First-principles data

optB88-vdW//r2SCAN+rVV10 predicts that the reaction Hf(NMe2)4 → Hf(NMe2)3* + NMe2* (Hf(NMe2)4 = tetrakis(dimethylamido)hafnium) at a full inhibitor layer of 3-hexyne (bound by hexyne + H* → C6H11*; 2.7 per nm²), less one molecule per cell, on amorphous MoO3 with 4.1 OH per nm² (a model of molybdenum's native oxide) (1.46 nm² cell) (remark: not checked against measurements; a surface atom is drawn up, over an unknown barrier; one patch of a glass that a learned potential made) has a reaction energy (from the separated reactants to the adsorbed products) of -1.92 eV. transition-state theory on optB88-vdW//r2SCAN+rVV10 predicts that the reaction O-H* + Hf(NMe2)4 → O-Hf(NMe2)3* + HNMe2 (Hf(NMe2)4 = tetrakis(dimethylamido)hafnium) at a full inhibitor layer of benzoic acid (bound by PhCOOH + OH* → C7H5O2* + H2O; 5.0 per nm²), less one molecule per cell, on amorphous HfO2 with 6.7 OH per nm² (1.19 nm² cell, gas at 10 Pa) (remark: not checked against measurements; a higher saddle may lie on the way; a surface atom is drawn up, over an unknown barrier; an unconfirmed saddle; includes a rearrangement of the surface; one patch of a glass that a learned potential made; other bonds change too; the inhibitors move aside, over an unknown barrier; with estimated vibrations) has a log10 of the net rate per site in s⁻¹, ignoring competing reactions (150 °C) of -26.6, a log10 of the net rate per site in s⁻¹, ignoring competing reactions (250 °C) of -22.5 and a log10 of the net rate per site in s⁻¹, ignoring competing reactions (350 °C) of -19.7. transition-state theory on r2SCAN+rVV10 predicts that the reaction O-H* + Ru(EtCp)2 → O-Ru(EtCp)* + EtCpH (Ru(EtCp)2 = bis(ethylcyclopentadienyl)ruthenium) at a full inhibitor layer of butanoic acid (bound by nPrCOOH + OH* → C4H7O2* + H2O; 3.4 per nm²), less one molecule per cell, on amorphous SiO2 with 4.1 OH per nm² (1.45 nm² cell, gas at 10 Pa) (remark: not checked against measurements; one patch of a glass that a learned potential made; the separated products may be too high; the slab has a lower form; with estimated vibrations) has a log10 of the prefactor of desorption of the gaseous product in s⁻¹ (250 °C) of 20.5 and a log10 of the rate constant of desorption of the gaseous product in s⁻¹ (250 °C) of 10.0. transition-state theory on r2SCAN+rVV10 gives the reaction C2H5O* → C2H4 + O* + H* at a full inhibitor layer of ethanol (bound by EtOH → C2H5O* + ½ H2; 6.7 per nm²) on clean TiN(100) surface (A = 1.78 nm² per cell) (remark: this method missed its lab check on layers' densities and losses; with estimated vibrations) a Arrhenius activation energy of the forward reaction (250 °C) of 2.07 eV, a log10 of the prefactor of the forward reaction in s⁻¹ (250 °C) of 12.9, a log10 of the rate constant of the forward reaction in s⁻¹ (250 °C) of -7.0, a log10 of the reverse rate constant in s⁻¹ (250 °C) of 8.2, a Arrhenius activation energy of desorption of the gaseous product (250 °C) of 0.38 eV and a log10 of the prefactor of desorption of the gaseous product in s⁻¹ (250 °C) of 16.2. transition-state theory on HSE06-D3(BJ)//r2SCAN+rVV10 gives the reaction [C4H9S]* + HfCl4 → Cl* + [C4H9S]HfCl3* at a full inhibitor layer of butanethiol (bound by BuSH + OH* → C4H9S* + H2O; 5.5 per nm²) on hydroxylated (0001) face of hexagonal wurtzite ZnO with OH in bridging positions at 5.6 groups per nm² (supercell area 1.44 nm², p$_{gas}$ = 10 Pa) (remark: not checked against measurements; from a constrained structure, not a true saddle; in the adsorbed product the ligand only bridges to the surface; other bonds change too; the polar slab has an unscreened field; the product can fall back, so it assumes a further step that takes 1 s; the top may be a constrained point on the way into the layer; the top of the way in, as none of the reaction's own was located; with estimated vibrations) a log10 of the net rate per site in s⁻¹, ignoring competing reactions (150 °C) of -22.5, a log10 of the net rate per site in s⁻¹, ignoring competing reactions (250 °C) of -18.4 and a log10 of the net rate per site in s⁻¹, ignoring competing reactions (350 °C) of -16.3. transition-state theory on r2SCAN+rVV10 predicts that the reaction Hf(MeCp)2Me2 → Hf(MeCp)2Me* + Me* (Hf(MeCp)2Me2 = dimethylbis(methylcyclopentadienyl)hafnium) on pristine Cu(111) (supercell area 1.48 nm², p$_{gas}$ = 10 Pa) (remark: this method missed its lab check on sticking probabilities) has a log10 of the prefactor of the reaction from the adsorbed state in s⁻¹ (250 °C) of 10.8 and a log10 of the rate constant of the reaction from the adsorbed state in s⁻¹ (250 °C) of 4.4. transition-state theory on optB88-vdW//r2SCAN+rVV10 gives the reaction C7H18NSi* + H2 → SiMe3(NEt2) + H* at a full inhibitor layer of (diethylamino)trimethylsilane (bound by SiMe3(NEt2) → SiC7H18N* + ½ H2; 1.9 per nm²) on pristine Ru(0001) (supercell area 1.57 nm², p$_{gas}$ = 10 Pa) (remark: r2SCAN+rVV10 missed its lab check on layers' densities and losses; other bonds change too) a Arrhenius activation energy of desorption of the gaseous product (250 °C) of 0.94 eV and a log10 of the rate constant of desorption of the gaseous product in s⁻¹ (250 °C) of 10.3. rev-vdW-DF2//r2SCAN+rVV10 gives the reaction HfCp(NMe2)3 → C11H22HfN3* + H* (by C-H scission; HfCp(NMe2)3 = (cyclopentadienyl)tris(dimethylamido)hafnium) at a full inhibitor layer of 1-octanethiol (bound by OctSH → C8H17S* + ½ H2; 6.1 per nm²) on pristine W(110) (A = 1.48 nm² per cell) (remark: not checked against measurements; from a constrained structure, not a true saddle; the inhibitors move aside, over an unknown barrier) a transition-state energy (relative to the separated reactants) of 13.61 eV, an activation barrier (from the adsorbed state) of 14.05 eV and a shift of the transition-state energy by the inhibitor (inhibited less uninhibited surface, each at its best site) of 16.28 eV. transition-state theory on r2SCAN+rVV10 (no better than guessing on published processes) predicts that the initial uptake of tetraisopropoxohafnium with no inhibitor on Si(100)-(2×1), with one H on each dimer atom versus amorphous SiO2 with 4.1 OH per nm² (precursor at 10 Pa) (remark: this method missed its lab check on sticking probabilities; first steps on ideal surfaces, not a film's selectivity; one patch of a glass that a learned potential made; the slab has a lower form; this approach missed its lab check on selectivity) has a log10 of the uptake rate on H-terminated Si over that on SiO2 (350 °C) of -10.6. r2SCAN+rVV10 predicts that the reaction Hf(NMe2)4 → C8H23HfN4* + H* (by C-H scission; Hf(NMe2)4 = tetrakis(dimethylamido)hafnium) at a full inhibitor layer of aniline (bound by aniline → C6H6N* + ½ H2; 3.4 per nm²), less one molecule per cell, on bare WC(0001), ending in W (0.88 nm² cell) (remark: the layer has a lower form) has a reacting C-H distance at the transition state of 1.50 Å, a reacting H-W distance at the transition state of 1.86 Å and a reacting C-W distance at the transition state of 2.58 Å. optB88-vdW//r2SCAN+rVV10 gives the reaction Ru(EtCp)2 → C14H17Ru* + H* (by C-H scission; Ru(EtCp)2 = bis(ethylcyclopentadienyl)ruthenium) at a full inhibitor layer of butylphosphonic acid (bound by BuPO3H2 + OH* → PC4H10O3* + H2O; 3.8 per nm²) on non-crystalline RuO$_2$ skin on Ru(0001) carrying 3.8 OH groups per nm² (native oxide of ruthenium, modelled) (A = 1.57 nm² per cell) (remark: not checked against measurements; its electronic state is in doubt; one patch of a glass that a learned potential made) a transition-state energy (relative to the separated reactants) of 1.59 eV, an activation barrier (from the adsorbed state) of 2.72 eV, a shift of the transition-state energy by the inhibitor (inhibited less uninhibited surface, each at its best site) of 2.12 eV and a reaction energy (from the separated reactants to the adsorbed products) of 1.34 eV. transition-state theory on r2SCAN+rVV10 gives H2 adsorbed on a full inhibitor layer of C6H6 (bound by C6H6 → C6H5* + ½ H2; 2.6 per nm²) on bare Mo(110) (1.54 nm² cell) (remark: this method missed its lab check on layers' densities and losses) a log10 of the rate constant of molecular desorption in s⁻¹ (450 °C) of 13.1. transition-state theory on HSE06-D3(BJ)//r2SCAN+rVV10 gives the reaction Cl* + PH2(tBu) → PH(tBu)* + HCl (PH2(tBu) = (tert-butyl)phosphine) on Cl/Si$_{0.5}$Ge$_{0.5}$(100)-(2×1) (two Cl per dimer, one on each atom) (supercell area 1.22 nm², p$_{gas}$ = 10 Pa) (remark: r2SCAN+rVV10 missed its lab check on sticking probabilities; a lower, reacted state exists; one random arrangement of the alloy) a log10 of the net rate per site in s⁻¹, ignoring competing reactions (150 °C) of -4.3, a log10 of the net rate per site in s⁻¹, ignoring competing reactions (250 °C) of -3.5, a log10 of the net rate per site in s⁻¹, ignoring competing reactions (350 °C) of -2.9 and a log10 of the net rate per site in s⁻¹, ignoring competing reactions (450 °C) of -2.5. transition-state theory on rev-vdW-DF2//r2SCAN+rVV10 (no better than guessing on published processes) predicts that the initial uptake of dicarbonyl(cyclopentadienyl)cobalt with no inhibitor on clean molybdenum (110) versus OH-terminated amorphous SiO$_2$ (4.1 OH/nm²) (precursor supplied at 10 Pa) (remark: this method missed its lab check on sticking probabilities; first steps on ideal surfaces, not a film's selectivity; one patch of a glass that a learned potential made; the slab has a lower form; this approach missed its lab check on selectivity; uptake on Mo(110) may be too high; uptake on SiO2 may be too low) has a log10 of the uptake rate on Mo(110) over that on SiO2 (150 °C) of 18.4, a log10 of the uptake rate on Mo(110) over that on SiO2 (250 °C) of 15.8 and a log10 of the uptake rate on Mo(110) over that on SiO2 (350 °C) of 13.9. RPBE//r2SCAN+rVV10 gives H2 adsorbed on a full inhibitor layer of trimethoxy(propyl)silane (bound by Si(nPr)(OMe)3 → SiC5H13O2* + CH3O*; 1.3 per nm²) on clean (001) surface of C54-TiSi$_2$ (A = 1.57 nm² per cell) (remark: r2SCAN+rVV10 missed its lab check on layers' densities and losses; the slab has a lower form) a molecular adsorption energy (negative if bound) of -0.35 eV. transition-state theory on r2SCAN+rVV10 gives H2 adsorbed on a full inhibitor layer of butanethiol (bound by BuSH → C4H9S* + ½ H2; 5.4 per nm²) on bare Pt(111) (1.67 nm² cell) (remark: this method missed its lab check on layers' densities and losses; the reference surface relaxed to a lower form) a log10 of the prefactor of molecular desorption in s⁻¹ (250 °C) of 10.8, a log10 of the rate constant of molecular desorption in s⁻¹ (150 °C) of 11.6, a log10 of the rate constant of molecular desorption in s⁻¹ (250 °C) of 11.5, a log10 of the rate constant of molecular desorption in s⁻¹ (350 °C) of 11.3 and a log10 of the rate constant of molecular desorption in s⁻¹ (450 °C) of 11.2. transition-state theory on r2SCAN+rVV10 (no better than guessing on published processes) gives the initial uptake of bis(2,4-dimethylpentadienyl)ruthenium with no inhibitor on bare Cu(111) versus methylated amorphous SiO2 (a model of SiOCH), with 2.8 Si-CH3 and 1.4 OH per nm² (precursor at 10 Pa) (remark: this method missed its lab check on sticking probabilities; first steps on ideal surfaces, not a film's selectivity; one patch of a glass that a learned potential made; the limits are for a further step that takes 1 s or no time; the slab may have a lower form; this approach missed its lab check on selectivity; uptake on Cu(111) may be too high; uptake on SiOCH may be too low) a lower limit of log10 of the uptake rate on Cu(111) over that on SiOCH (150 °C) of 7.2 and a upper limit of log10 of the uptake rate on Cu(111) over that on SiOCH (150 °C) of 10.8. transition-state theory on optB88-vdW//r2SCAN+rVV10 predicts that the reaction [C6H6N]* + Ru(tmm)(CO)3 → [C6H6N]Ru(tmm)(CO)2* + CO (Ru(tmm)(CO)3 = tricarbonyl(trimethylenemethane)ruthenium) at a full inhibitor layer of aniline (bound by aniline → C6H6N* + ½ H2; 3.0 per nm²) on pristine Rh(111) (supercell area 0.99 nm², p$_{gas}$ = 10 Pa) (remark: not checked against measurements; an unconfirmed saddle; its electronic state is in doubt; r2SCAN+rVV10's magnetism here may be an artefact; with estimated vibrations) has a log10 of the net rate per site in s⁻¹, ignoring competing reactions (150 °C) of -12.5, a log10 of the net rate per site in s⁻¹, ignoring competing reactions (250 °C) of -10.6 and a log10 of the net rate per site in s⁻¹, ignoring competing reactions (350 °C) of -9.2. rev-vdW-DF2//r2SCAN+rVV10 gives the reaction O-H* + Hf(MeCp)2Me(OMe) → O-Hf(MeCp)2Me* + MeOH (Hf(MeCp)2Me(OMe) = methoxo(methyl)bis(methylcyclopentadienyl)hafnium) on 4H-SiC(0001) surface with one OH group bonded to each topmost Si (A = 0.98 nm² per cell) (remark: r2SCAN+rVV10 missed its lab check on barriers; on the hexagonally stacked one of this polytype's two terraces) an activation barrier (from the adsorbed state) of 1.64 eV and a transition-state energy (relative to the separated reactants) of 0.95 eV. RPBE//r2SCAN+rVV10 gives the reaction C4H7O* → C3H7* + CO* at a full inhibitor layer of butanal (bound by butanal → C4H7O* + ½ H2; 6.1 per nm²) on bare Co(0001) (1.47 nm² cell) (remark: r2SCAN+rVV10 missed its lab check on layers' densities and losses) an activation barrier of 1.23 eV. transition-state theory on ωB97M-V//r2SCAN+rVV10 gives H2 adsorbed on hydroxylated monoclinic ZrO2(-111), with 4.5 bridging OH per nm², carrying the product of Ru(dmbd)(CO)3 → Ru(dmbd)(CO)2* + CO (A = 1.33 nm² per cell) (remark: not checked against measurements) a Arrhenius activation energy of molecular desorption (250 °C) of 0.12 eV, a log10 of the rate constant of molecular desorption in s⁻¹ (150 °C) of 12.6, a log10 of the rate constant of molecular desorption in s⁻¹ (250 °C) of 12.9, a log10 of the rate constant of molecular desorption in s⁻¹ (350 °C) of 13.0 and a log10 of the rate constant of molecular desorption in s⁻¹ (450 °C) of 13.1. HSE06-D3(BJ)//r2SCAN+rVV10 gives bis(ethylcyclopentadienyl)ruthenium adsorbed on a full inhibitor layer of 1,2-ethanedithiol (bound by ethanedithiol + NH2* → C2H5S2* + NH3; 3.4 per nm²), less one molecule per cell, on a-Si$_3$N$_4$ with 4.3 NH$_2$/nm² and 4.3 NH/nm² (A = 1.16 nm² per cell) (remark: not checked against measurements; one patch of a glass that a learned potential made; the reference layer relaxed to a lower form; the slab has a lower form) a molecular adsorption energy (negative if bound) of -0.93 eV. r2SCAN+rVV10 predicts that the reaction [C4H9S]* + Ru(tmm)(CO)3 → [C4H9S]Ru(tmm)(CO)2* + CO (Ru(tmm)(CO)3 = tricarbonyl(trimethylenemethane)ruthenium) at a full inhibitor layer of butanethiol (bound by BuSH + OH* → C4H9S* + H2O; 5.8 per nm²), less one molecule per cell, on hydroxylated hexagonal La2O3(0001), with 10.0 OH per nm² (1.20 nm² cell) (remark: not checked against measurements; a higher saddle may lie on the way; a spectator ligand has slipped on or left its metal; an unconfirmed saddle; other bonds change too; the slab has a lower form; the surface has many forms, and lower ones may exist) has a transition-state energy (relative to the separated reactants) of 2.66 eV and an activation barrier (from the adsorbed state) of 3.29 eV. HSE06-D3(BJ)//r2SCAN+rVV10 predicts that the reaction MoF6 → MoF5* + F* on GaN(0001) surface terminated by OH on three quarters of the top Ga and by H$_2$O on the remaining quarter (A = 1.05 nm² per cell) (remark: r2SCAN+rVV10 missed its lab check on barriers; includes a surface proton's move; other bonds change too; the polar slab has an unscreened field; the saddle may be that of another motion; the slab has a lower form) has an activation barrier (from the adsorbed state) of 1.33 eV. optB88-vdW//r2SCAN+rVV10 gives the reaction MoOF3* + H2 → MoHF3(OH)* on amorphous WO$_3$ with 4.1 OH/nm² (native-oxide model for W) after O-H* + MoOF$_4$ → O-MoOF$_3$* + HF (A = 1.46 nm² per cell) (remark: not checked against measurements; from a constrained structure, not a true saddle; one patch of a glass that a learned potential made; the precursor's own reaction is doubtful) an activation barrier (from the adsorbed state) of 2.14 eV and a transition-state energy (relative to the separated reactants) of 1.96 eV. rev-vdW-DF2//r2SCAN+rVV10 predicts that the reaction Ge-H* + Ru(tmm)(CO)3 → Ge-Ru(CO)3(tmm·H)* (Ru(tmm)(CO)3 = tricarbonyl(trimethylenemethane)ruthenium) on Ge(100)-(2×1) with two H per dimer, one on each dimer atom (A = 1.28 nm² per cell) (remark: r2SCAN+rVV10 missed its lab check on barriers) has an activation barrier (from the adsorbed state) of 1.28 eV and a transition-state energy (relative to the separated reactants) of 0.93 eV. transition-state theory on r2SCAN+rVV10 predicts that the reaction [C4H9O3P]* + Ru(tmm)(CO)3 → [C4H9O3P]Ru(tmm)(CO)2* + CO (Ru(tmm)(CO)3 = tricarbonyl(trimethylenemethane)ruthenium) at a full inhibitor layer of butylphosphonic acid (bound by BuPO3H2 → PC4H10O3* + H*; 2.8 per nm²), less one molecule per cell, on native cobalt oxide, modelled as wurtzite CoO(0001) with 5.7 bridging OH/nm² (supercell area 1.40 nm², p$_{gas}$ = 10 Pa) (remark: not checked against measurements; an unconfirmed saddle; with estimated vibrations) has a log10 of the net rate per site in s⁻¹, ignoring competing reactions (150 °C) of -13.8, a log10 of the net rate per site in s⁻¹, ignoring competing reactions (250 °C) of -11.2 and a log10 of the net rate per site in s⁻¹, ignoring competing reactions (350 °C) of -9.5.